Relaxed structures from a DFT study of W in place of Ti at the head-to-tail 90° domain wall on (101) in tetragonal PbTiO3

They can include metastable forms and reference structures, such as a clean host or a free molecule. Learned potentials proposed many of the starting structures, and made any amorphous part.

The defect with the wall at one place (O156Pb52Ti51W, charge +2), relaxed in r2SCAN+rVV10:
260
Lattice="5.7218 7.7498 0 -5.7218 7.7498 0 2.6089 -0.0001 37.0891" pbc="T T T"
O 1.318 1.938 0.422
O 1.318 5.813 0.421
O 1.318 9.688 0.422
O 1.318 13.563 0.422
O -1.535 5.813 0.48
O 4.187 5.813 0.48
O -1.535 9.688 0.48
O 4.187 9.688 0.48
O -0.084 3.876 1.846
O -0.083 7.75 1.846
O 5.638 7.75 1.846
O -0.083 11.625 1.846
Ti -0.27 1.938 2.096
Ti -0.271 5.813 2.096
Ti -0.27 9.688 2.096
Ti -0.27 13.563 2.096
Pb 2.496 3.876 2.219
Pb -3.226 7.751 2.218
Pb 2.496 7.75 2.219
Pb 2.496 11.626 2.218
O 1.267 1.938 3.28
O -1.592 5.813 3.294
O 1.267 5.813 3.28
O 4.13 5.813 3.295
O -1.592 9.688 3.294
O 1.267 9.688 3.28
O 4.13 9.688 3.294
O 1.267 13.563 3.28
O 2.588 3.876 4.697
O -3.133 7.751 4.697
O 2.588 7.75 4.697
O 2.588 11.626 4.697
Ti -3.391 5.813 4.949
Ti 2.33 5.813 4.95
Ti -3.392 9.688 4.949
Ti 2.33 9.688 4.949
Pb -0.647 3.875 5.044
Pb -0.647 7.751 5.044
Pb 5.074 7.75 5.045
Pb -0.648 11.626 5.045
O 1.029 1.938 6.143
O -1.825 5.813 6.131
O 1.028 5.813 6.143
O 3.895 5.813 6.133
O -1.826 9.688 6.132
O 1.029 9.689 6.143
O 3.896 9.688 6.132
O 1.03 13.563 6.143
O -0.514 3.875 7.56
O -0.514 7.751 7.56
O 5.207 7.75 7.56
O -0.515 11.626 7.56
Ti -0.787 1.938 7.793
Ti -0.785 5.813 7.791
Ti -0.787 9.689 7.793
Ti -0.788 13.563 7.795
Pb 1.954 3.875 7.897
Pb -3.769 7.75 7.895
Pb 1.954 7.752 7.897
Pb 1.953 11.627 7.896
O 0.79 1.939 8.985
O -2.079 5.813 8.994
O 0.791 5.813 8.984
O 3.641 5.814 8.999
O -2.081 9.688 8.996
O 0.79 9.688 8.985
O 3.641 9.689 8.996
O 0.788 13.563 8.986
O 2.1 3.875 10.415
O -3.623 7.751 10.413
O 2.1 7.752 10.416
O 2.099 11.626 10.413
Ti 1.821 1.936 10.641
Ti 1.824 5.814 10.641
Ti 1.821 9.691 10.641
Ti 1.819 13.564 10.642
Pb -1.16 3.878 10.719
Pb -1.16 7.75 10.719
Pb 4.561 7.748 10.733
Pb -1.16 11.629 10.733
O -2.316 5.814 11.827
O 0.534 5.814 11.848
O 3.408 5.814 11.835
O -2.314 9.689 11.829
O 3.407 9.688 11.829
O 0.531 1.94 11.851
O 0.531 9.687 11.852
O 0.534 13.564 11.856
O -0.998 3.879 13.257
O -0.998 7.749 13.257
O 4.718 7.752 13.273
O -1.003 11.625 13.273
Ti -1.282 5.814 13.467
Ti 4.444 5.814 13.486
Ti -1.268 9.68 13.466
Ti 4.453 9.698 13.466
Pb 1.458 3.865 13.562
Pb -4.264 7.739 13.594
Pb 1.458 7.763 13.562
Pb 1.457 11.639 13.594
O 0.307 1.941 14.682
O -2.568 5.814 14.683
O 0.304 5.814 14.681
O 3.154 5.814 14.699
O -2.558 9.693 14.69
O 0.306 9.687 14.683
O 3.164 9.684 14.69
O 0.301 13.564 14.7
O 1.632 3.88 16.105
O -4.126 7.745 16.119
O 1.631 7.747 16.105
O 1.595 11.633 16.119
Ti 1.345 1.938 16.341
Ti 1.335 5.813 16.295
Pb 4.082 7.836 16.308
Ti 1.345 9.689 16.341
Pb -1.639 11.541 16.308
Pb -1.651 3.905 16.407
Pb -1.651 7.722 16.407
Ti 1.319 13.563 16.377
O 0.033 1.938 17.538
O -2.812 5.814 17.523
O 0.048 5.813 17.513
O 2.969 5.813 17.539
O -2.791 9.695 17.513
O 0.033 9.69 17.539
O 2.931 9.682 17.513
O -0.013 13.564 17.579
O -1.487 3.871 18.931
O 4.238 7.706 18.916
O -1.487 7.755 18.93
O -1.484 11.671 18.916
W 4.123 5.813 19.107
Ti -1.63 5.813 19.203
Ti -1.621 9.662 19.168
Ti 4.101 9.714 19.168
Pb 1.078 3.847 19.271
Pb 1.078 7.778 19.271
Pb 6.983 7.83 19.31
Pb 1.261 11.545 19.31
O -0.118 5.813 20.318
O 2.784 5.813 20.322
O 5.564 5.814 20.287
O -0.125 9.704 20.305
O 5.597 9.673 20.306
O 2.719 1.928 20.353
O 2.719 9.698 20.353
O 2.717 13.563 20.382
O 1.284 3.88 21.724
O 1.284 7.746 21.724
O 7.011 7.748 21.738
O 1.289 11.628 21.738
Ti 1.451 1.949 22.037
Ti 1.451 9.676 22.036
Ti 1.397 5.812 22.06
Ti 1.476 13.562 22.055
Pb 4.409 3.855 22.208
Pb -1.334 7.769 22.193
Pb 4.408 7.769 22.208
Pb 4.388 11.605 22.193
O 2.796 1.942 23.194
O -0.073 5.813 23.212
O 2.777 5.813 23.177
O 5.651 5.813 23.188
O -0.07 9.685 23.196
O 2.796 9.683 23.193
O 5.651 9.691 23.196
O 2.798 13.563 23.223
O 4.334 3.873 24.611
O -1.391 7.751 24.618
O 4.334 7.751 24.611
O 4.331 11.624 24.618
Ti -1.175 5.812 24.935
Ti 4.564 5.812 24.913
Ti -1.163 9.683 24.927
Ti 4.559 9.691 24.928
Pb 1.808 3.88 25.055
Pb 1.808 7.745 25.055
Pb -3.922 7.756 25.061
Pb 1.8 11.619 25.061
O 3.015 1.94 26.075
O 0.157 5.812 26.082
O 3.014 5.812 26.066
O 5.883 5.812 26.071
O 0.162 9.688 26.08
O 3.015 9.685 26.075
O 5.884 9.687 26.08
O 3.012 13.562 26.082
O 1.709 3.876 27.497
O 1.709 7.749 27.497
O 7.431 7.75 27.498
O 1.709 11.625 27.498
Ti 1.944 1.939 27.794
Ti 1.945 5.812 27.79
Ti 1.944 9.686 27.794
Ti 1.944 13.562 27.797
Pb -0.805 3.876 27.93
Pb -0.805 7.749 27.93
Pb 4.914 7.75 27.929
Pb -0.808 11.625 27.929
O 6.113 5.812 28.949
O 3.264 1.939 28.955
O 0.393 5.812 28.95
O 3.264 5.813 28.952
O 0.392 9.687 28.95
O 3.263 9.686 28.955
O 6.114 9.688 28.95
O 3.263 13.562 28.959
O 4.81 3.875 30.373
O 4.81 7.75 30.373
O -0.912 7.75 30.375
O 4.81 11.625 30.375
Ti -0.671 5.813 30.661
Ti 5.05 5.813 30.66
Ti -0.671 9.688 30.66
Ti 5.05 9.687 30.66
Pb 2.303 3.875 30.785
Pb -3.418 7.75 30.787
Pb 2.303 7.75 30.785
Pb 2.304 11.625 30.787
O 3.493 1.938 31.821
O 0.646 5.813 31.827
O 3.493 5.813 31.82
O 6.368 5.813 31.826
O 0.646 9.688 31.827
O 3.493 9.687 31.821
O 6.368 9.687 31.827
O 3.493 13.563 31.822
O 2.185 3.875 33.244
O 2.185 7.75 33.244
O 7.907 7.75 33.245
O 2.185 11.625 33.245
Ti 2.421 1.938 33.521
Ti 2.42 5.813 33.521
Ti 2.421 9.688 33.521
Ti 2.421 13.563 33.521
Pb -0.317 3.875 33.634
Pb -0.317 7.75 33.634
Pb 5.405 7.75 33.635
Pb -0.317 11.625 33.635
O 3.738 1.938 34.699
O 0.863 5.813 34.682
O 3.738 5.813 34.698
O 6.585 5.813 34.682
O 0.863 9.688 34.682
O 3.738 9.688 34.699
O 6.585 9.688 34.682
O 3.738 13.563 34.7
O 5.259 3.875 36.093
O -0.463 7.75 36.093
O 5.259 7.75 36.093
O 5.259 11.625 36.093
Ti -0.284 5.813 36.374
Ti 5.438 5.813 36.374
Ti -0.284 9.688 36.374
Ti 5.438 9.688 36.374
Pb 2.697 3.876 36.456
Pb -3.025 7.75 36.456
Pb 2.697 7.75 36.456
Pb 2.697 11.625 36.456

The defect with the wall at one place (O156Pb52Ti51W, charge +2), relaxed in r2SCAN+rVV10:
260
Lattice="5.7218 7.7498 0 -5.7218 7.7498 0 2.3966 -0.0001 37.0891" pbc="T T T"
O 1.12 1.938 0.419
O 1.12 5.813 0.419
O 1.12 9.688 0.419
O 1.12 13.563 0.42
O -1.733 5.813 0.477
O 3.989 5.813 0.477
O -1.733 9.688 0.477
O 3.989 9.688 0.477
O -0.28 3.875 1.844
O -0.281 7.75 1.844
O 5.441 7.75 1.844
O -0.28 11.625 1.844
Ti -0.468 1.938 2.095
Ti -0.468 5.813 2.095
Ti -0.468 9.688 2.095
Ti -0.468 13.563 2.095
Pb 2.297 3.876 2.218
Pb -3.424 7.75 2.218
Pb 2.297 7.75 2.218
Pb 2.297 11.625 2.218
O 1.07 1.938 3.278
O -1.789 5.813 3.293
O 1.07 5.813 3.278
O 3.933 5.813 3.293
O -1.789 9.688 3.293
O 1.07 9.688 3.278
O 3.933 9.688 3.293
O 1.07 13.563 3.278
O 2.39 3.876 4.696
O -3.331 7.75 4.695
O 2.39 7.75 4.696
O 2.391 11.625 4.695
Ti -3.588 5.813 4.949
Ti 2.132 5.813 4.949
Ti -3.589 9.688 4.949
Ti 2.133 9.688 4.949
Pb -0.845 3.875 5.045
Pb -0.845 7.751 5.045
Pb 4.876 7.75 5.046
Pb -0.845 11.626 5.046
O 0.832 1.937 6.142
O -2.023 5.813 6.13
O 0.831 5.813 6.141
O 3.697 5.813 6.132
O -2.024 9.688 6.131
O 0.832 9.689 6.142
O 3.698 9.688 6.131
O 0.833 13.563 6.142
O -0.712 3.875 7.558
O -0.712 7.751 7.558
O 5.009 7.75 7.559
O -0.713 11.626 7.559
Ti -0.982 5.813 7.791
Ti 4.736 5.813 7.795
Ti -0.984 9.689 7.793
Ti 4.738 9.688 7.793
Pb 1.757 3.875 7.898
Pb -3.967 7.75 7.897
Pb 1.757 7.752 7.898
Pb 1.755 11.627 7.897
O 0.592 1.938 8.984
O -2.276 5.813 8.994
O 0.594 5.813 8.982
O 3.443 5.813 8.998
O -2.278 9.687 8.996
O 0.592 9.688 8.985
O 3.444 9.689 8.996
O 0.591 13.563 8.986
O 1.902 3.875 10.415
O -3.821 7.75 10.413
O 1.902 7.752 10.415
O 1.901 11.626 10.413
Ti 1.624 1.936 10.642
Ti 1.628 5.814 10.64
Ti 1.624 9.691 10.642
Ti 1.622 13.563 10.644
Pb -1.357 3.878 10.72
Pb -1.357 7.749 10.72
Pb 4.365 7.749 10.735
Pb -1.357 11.628 10.735
O -2.513 5.813 11.828
O 0.336 5.814 11.845
O 3.211 5.813 11.835
O -2.512 9.689 11.831
O 3.21 9.688 11.831
O 0.334 1.94 11.851
O 0.334 9.687 11.851
O 0.336 13.563 11.857
O -1.194 3.878 13.256
O -1.194 7.749 13.256
O 4.523 7.752 13.273
O -1.198 11.625 13.273
Ti -1.478 5.814 13.469
Ti 4.249 5.814 13.485
Ti -1.464 9.679 13.466
Ti 4.258 9.698 13.466
Pb 1.264 3.865 13.561
Pb -4.459 7.738 13.598
Pb 1.264 7.763 13.562
Pb 1.263 11.639 13.598
O 0.112 1.939 14.682
O -2.759 5.814 14.687
O 0.11 5.814 14.675
O 2.96 5.814 14.697
O -2.75 9.692 14.692
O 0.112 9.688 14.682
O 2.972 9.685 14.692
O 0.105 13.564 14.702
O 1.44 3.88 16.101
O -4.32 7.744 16.122
O 1.44 7.747 16.102
O 1.402 11.633 16.123
Ti 1.145 1.94 16.341
Ti 1.137 5.814 16.291
Pb 3.885 7.84 16.31
Ti 1.145 9.687 16.341
Pb -1.837 11.537 16.309
Pb -1.852 7.719 16.419
Pb 3.87 11.658 16.419
Ti 1.113 13.563 16.381
O -0.16 1.94 17.536
O -3.011 5.814 17.534
O -0.144 5.813 17.506
O 2.773 5.813 17.536
O -2.985 9.696 17.517
O -0.16 9.687 17.536
O 2.736 9.681 17.517
O -0.212 13.563 17.581
O 4.035 3.92 18.923
O 4.035 7.706 18.923
O -1.699 7.753 18.946
O 4.023 11.623 18.946
W 3.888 5.813 19.112
Ti -1.9 5.813 19.219
Ti -1.881 9.662 19.179
Ti 3.841 9.714 19.179
Pb 0.809 3.858 19.284
Pb 0.809 7.768 19.284
Pb 6.701 7.839 19.319
Pb 0.979 11.537 19.319
O -0.346 5.813 20.339
O 2.554 5.813 20.312
O 5.337 5.813 20.303
O -0.347 9.704 20.325
O 5.375 9.672 20.325
O 2.492 1.927 20.357
O 2.491 9.699 20.357
O 2.48 13.563 20.397
O 0.997 3.878 21.734
O 0.997 7.747 21.734
O 6.727 7.746 21.74
O 1.006 11.63 21.74
Ti 1.004 1.951 22.046
Ti 1.004 9.675 22.045
Ti 0.957 5.813 22.066
Ti 1.045 13.563 22.065
Pb 3.876 3.86 22.215
Pb -1.862 7.777 22.196
Pb 3.876 7.766 22.215
Pb 3.859 11.598 22.196
O 2.429 1.94 23.18
O -0.449 5.813 23.231
O 2.42 5.813 23.158
O 5.28 5.813 23.199
O -0.445 9.687 23.209
O 2.429 9.686 23.18
O 5.277 9.689 23.21
O 2.426 13.563 23.217
O 3.909 3.874 24.603
O -1.815 7.752 24.613
O 3.909 7.752 24.603
O 3.907 11.624 24.613
Ti -1.615 5.813 24.928
Ti 4.122 5.813 24.903
Ti -1.606 9.682 24.922
Ti 4.116 9.693 24.922
Pb 1.359 3.881 25.052
Pb 1.359 7.744 25.052
Pb 7.072 7.756 25.058
Pb 1.35 11.62 25.058
O 2.581 1.941 26.069
O -0.281 5.813 26.08
O 2.58 5.813 26.058
O 5.444 5.813 26.066
O -0.276 9.689 26.076
O 2.581 9.684 26.069
O 5.446 9.686 26.076
O 2.578 13.563 26.076
O 1.275 3.876 27.489
O 1.275 7.75 27.489
O 6.997 7.751 27.491
O 1.275 11.625 27.491
Ti 1.51 1.939 27.789
Ti 1.511 5.813 27.785
Ti 1.51 9.687 27.789
Ti 1.512 13.563 27.792
Pb 4.48 3.876 27.924
Pb -1.239 7.749 27.925
Pb 4.48 7.75 27.924
Pb 4.482 11.626 27.925
O 2.831 1.939 28.949
O -0.037 5.813 28.946
O 2.832 5.813 28.944
O 5.682 5.813 28.944
O -0.038 9.687 28.945
O 2.831 9.686 28.949
O 5.684 9.689 28.945
O 2.831 13.563 28.952
O 4.384 3.875 30.369
O -1.337 7.75 30.371
O 4.384 7.75 30.369
O 4.384 11.625 30.371
Ti -1.094 5.813 30.658
Ti 4.627 5.813 30.657
Ti -1.095 9.688 30.657
Ti 4.627 9.687 30.657
Pb 1.879 3.875 30.783
Pb 1.879 7.75 30.783
Pb 7.602 7.75 30.784
Pb 1.88 11.625 30.784
O 3.07 1.938 31.816
O 0.224 5.813 31.823
O 3.07 5.813 31.815
O 5.945 5.813 31.822
O 0.223 9.688 31.822
O 3.07 9.687 31.816
O 5.945 9.687 31.822
O 3.071 13.563 31.817
O 1.768 3.875 33.241
O 1.768 7.75 33.241
O 7.49 7.75 33.242
O 1.768 11.625 33.242
Ti 2.005 1.938 33.519
Ti 2.004 5.813 33.519
Ti 2.005 9.687 33.519
Ti 2.005 13.563 33.519
Pb 4.988 3.875 33.633
Pb -0.734 7.75 33.633
Pb 4.988 7.75 33.633
Pb 4.988 11.625 33.633
O 3.324 1.938 34.695
O 0.448 5.813 34.679
O 3.324 5.813 34.694
O 6.17 5.813 34.679
O 0.448 9.688 34.679
O 3.324 9.687 34.695
O 6.17 9.688 34.679
O 3.324 13.562 34.696
O 4.848 3.875 36.09
O -0.874 7.75 36.091
O 4.848 7.75 36.09
O 4.848 11.625 36.091
Ti -0.695 5.813 36.373
Ti 5.027 5.813 36.373
Ti -0.695 9.688 36.373
Ti 5.027 9.688 36.373
Pb 2.285 3.875 36.455
Pb 2.285 7.75 36.455
Pb 8.006 7.75 36.455
Pb 2.285 11.625 36.455

The defect with the wall at one place (O156Pb52Ti51W, charge +2), relaxed in r2SCAN+rVV10:
260
Lattice="5.7218 7.7498 0 -5.7218 7.7498 0 2.1353 -0.0001 37.0891" pbc="T T T"
O 1.092 1.938 0.419
O 1.092 5.813 0.418
O 1.092 9.688 0.419
O 1.092 13.563 0.419
O -1.761 5.813 0.477
O 3.961 5.813 0.477
O -1.761 9.688 0.477
O 3.961 9.688 0.477
O -0.308 3.876 1.844
O -0.308 7.751 1.844
O 5.414 7.751 1.844
O -0.307 11.626 1.844
Ti -0.496 1.938 2.092
Ti -0.496 5.813 2.092
Ti -0.496 9.688 2.092
Ti -0.496 13.563 2.092
Pb 2.268 3.876 2.214
Pb -3.453 7.751 2.214
Pb 2.268 7.751 2.214
Pb 2.268 11.626 2.214
O 1.043 1.938 3.278
O -1.815 5.813 3.292
O 1.043 5.813 3.278
O 3.907 5.813 3.293
O -1.815 9.688 3.293
O 1.043 9.688 3.278
O 3.907 9.688 3.293
O 1.043 13.563 3.278
O 2.368 3.876 4.695
O -3.354 7.751 4.695
O 2.368 7.75 4.695
O 2.368 11.626 4.695
Ti -3.611 5.813 4.946
Ti 2.11 5.813 4.947
Ti -3.611 9.688 4.946
Ti 2.111 9.688 4.946
Pb -0.868 3.875 5.04
Pb -0.868 7.751 5.04
Pb 4.853 7.75 5.041
Pb -0.869 11.626 5.041
O 0.811 1.937 6.141
O -2.043 5.813 6.13
O 0.81 5.813 6.141
O 3.677 5.813 6.132
O -2.044 9.688 6.131
O 0.811 9.689 6.141
O 3.678 9.688 6.131
O 0.812 13.563 6.142
O -0.725 3.875 7.557
O -0.725 7.751 7.557
O 4.996 7.75 7.558
O -0.726 11.626 7.558
Ti -0.994 5.813 7.786
Ti 4.725 5.813 7.79
Ti -0.996 9.689 7.789
Ti 4.726 9.688 7.789
Pb 1.745 3.874 7.893
Pb -3.979 7.75 7.892
Pb 1.745 7.752 7.893
Pb 1.743 11.627 7.892
O 0.583 1.938 8.984
O -2.285 5.813 8.993
O 0.585 5.813 8.982
O 3.434 5.813 8.997
O -2.287 9.687 8.995
O 0.583 9.688 8.984
O 3.435 9.689 8.995
O 0.582 13.563 8.986
O 1.903 3.874 10.411
O -3.82 7.75 10.41
O 1.903 7.752 10.411
O 1.902 11.626 10.41
Ti 1.627 1.936 10.636
Ti 1.63 5.813 10.634
Ti 1.627 9.69 10.636
Ti 1.624 13.563 10.638
Pb -1.355 3.878 10.713
Pb -1.355 7.748 10.713
Pb 4.368 7.748 10.727
Pb -1.354 11.628 10.727
O 0.34 1.94 11.849
O -2.508 5.813 11.825
O 0.342 5.813 11.843
O 3.216 5.813 11.832
O -2.506 9.689 11.827
O 0.34 9.686 11.849
O 3.216 9.687 11.827
O 0.342 13.563 11.855
O -1.179 3.878 13.251
O -1.179 7.748 13.251
O 4.54 7.751 13.268
O -1.181 11.624 13.268
Ti -1.46 5.813 13.46
Ti 4.268 5.813 13.474
Ti -1.445 9.678 13.457
Ti 4.276 9.698 13.457
Pb 1.282 3.864 13.555
Pb -4.439 7.738 13.592
Pb 1.282 7.762 13.555
Pb 1.283 11.638 13.592
O 0.132 1.939 14.679
O -2.739 5.813 14.683
O 0.129 5.813 14.672
O 2.983 5.813 14.692
O -2.728 9.693 14.686
O 0.132 9.687 14.679
O 2.993 9.683 14.686
O 0.126 13.563 14.698
O 1.473 3.88 16.094
O -4.288 7.744 16.116
O 1.473 7.746 16.094
O 1.434 11.632 16.116
Ti 1.174 1.94 16.332
Ti 1.166 5.813 16.282
Pb 3.917 7.841 16.294
Ti 1.174 9.686 16.332
Pb -1.805 11.535 16.294
Pb -1.82 3.908 16.411
Pb -1.82 7.718 16.411
Ti 1.142 13.563 16.37
O -0.119 1.942 17.537
O -2.976 5.813 17.523
O -0.104 5.813 17.505
O 2.81 5.813 17.526
O -2.947 9.698 17.504
O -0.119 9.684 17.537
O 2.775 9.678 17.504
O -0.172 13.563 17.578
O -1.665 3.874 18.941
O 4.077 7.706 18.918
O -1.665 7.752 18.941
O -1.644 11.67 18.919
W 3.909 5.813 19.098
Ti -1.902 5.813 19.207
Ti -1.875 9.661 19.163
Ti 3.846 9.715 19.163
Pb 0.81 3.861 19.3
Pb 0.81 7.765 19.3
Pb 6.694 7.838 19.329
Pb 0.972 11.538 19.329
O 2.517 1.928 20.333
O 2.579 5.813 20.289
O 5.358 5.813 20.313
O -0.327 9.702 20.339
O 2.517 9.698 20.333
O 5.394 9.674 20.339
O -0.332 5.813 20.355
O 2.496 13.563 20.377
O 0.955 3.878 21.761
O 0.955 7.748 21.761
O 6.686 7.746 21.754
O 0.964 11.63 21.754
Ti 0.778 1.948 22.075
Ti 0.749 5.813 22.094
Ti 0.778 9.678 22.075
Ti 0.823 13.563 22.095
Pb 3.547 3.854 22.212
Pb -2.176 7.769 22.193
Pb 3.547 7.772 22.212
Pb 3.546 11.607 22.193
O 2.294 1.937 23.186
O 2.292 5.813 23.166
O 5.148 5.813 23.235
O -0.587 9.688 23.245
O 2.294 9.689 23.186
O 5.135 9.688 23.245
O 2.287 13.563 23.218
O -0.594 5.813 23.269
O 3.689 3.874 24.611
O -2.034 7.752 24.627
O 3.689 7.752 24.611
O 3.688 11.624 24.627
Ti -1.885 5.813 24.93
Ti 3.842 5.813 24.906
Ti -1.883 9.681 24.925
Ti 3.838 9.694 24.925
Pb 1.062 3.878 25.066
Pb 1.062 7.748 25.066
Pb 6.774 7.752 25.067
Pb 1.052 11.624 25.067
O 2.325 1.942 26.078
O -0.535 5.813 26.088
O 2.325 5.813 26.067
O 5.187 5.813 26.069
O -0.532 9.69 26.08
O 2.325 9.684 26.078
O 5.19 9.686 26.08
O 2.323 13.563 26.083
O 1.003 3.876 27.489
O 1.003 7.75 27.489
O 6.724 7.751 27.49
O 1.002 11.625 27.49
Ti 1.23 1.938 27.791
Ti 1.23 5.813 27.786
Ti 1.23 9.688 27.791
Ti 1.232 13.563 27.792
Pb 4.198 3.877 27.917
Pb -1.522 7.75 27.919
Pb 4.198 7.749 27.917
Pb 4.2 11.626 27.919
O -0.313 5.813 28.948
O 2.554 5.813 28.945
O 5.406 5.813 28.944
O -0.315 9.687 28.947
O 5.407 9.688 28.947
O 2.552 1.938 28.95
O 2.552 9.688 28.95
O 2.553 13.563 28.953
O 4.102 3.876 30.368
O -1.619 7.75 30.371
O 4.102 7.75 30.368
O 4.102 11.625 30.371
Ti -1.377 5.813 30.656
Ti 4.344 5.813 30.654
Ti -1.378 9.688 30.655
Ti 4.344 9.688 30.655
Pb 1.598 3.876 30.78
Pb 1.598 7.75 30.78
Pb 7.32 7.751 30.781
Pb 1.598 11.625 30.781
O 2.787 1.939 31.816
O -0.06 5.813 31.823
O 2.787 5.813 31.815
O 5.661 5.813 31.821
O -0.061 9.689 31.822
O 2.787 9.687 31.816
O 5.661 9.687 31.822
O 2.788 13.563 31.817
O 1.482 3.876 33.24
O 1.482 7.75 33.24
O 7.204 7.75 33.241
O 1.482 11.625 33.241
Ti 1.719 1.938 33.516
Ti 1.718 5.813 33.516
Ti 1.719 9.688 33.516
Ti 1.719 13.563 33.517
Pb 4.703 3.876 33.629
Pb -1.019 7.751 33.629
Pb 4.703 7.75 33.629
Pb 4.703 11.625 33.629
O 3.036 1.938 34.695
O 0.161 5.813 34.678
O 3.036 5.813 34.694
O 5.883 5.813 34.678
O 0.161 9.688 34.678
O 3.036 9.688 34.695
O 5.883 9.688 34.678
O 3.037 13.563 34.695
O 4.559 3.876 36.09
O -1.163 7.751 36.09
O 4.559 7.75 36.09
O 4.559 11.625 36.09
Ti -0.983 5.813 36.37
Ti 4.739 5.813 36.37
Ti -0.983 9.688 36.37
Ti 4.739 9.688 36.37
Pb 1.997 3.876 36.451
Pb 1.997 7.75 36.451
Pb 7.719 7.751 36.451
Pb 1.997 11.625 36.451
